bare Ru(0001) surface, C atom (bonded to 2 H, C and Al, and to Ru of the surface; one of 2 alike) of intact adsorbed AlEt3, 0.99 nm⁻² coverage / PBEsol ΔSCF on r2SCAN+rVV10 geometries (remark: its lab check passed, but had no case like this; partly dissociated, with a bond stretched by over 18%) / core-level C 1s binding energy (from the Fermi level, calibrated to one measured line) 284.09 eV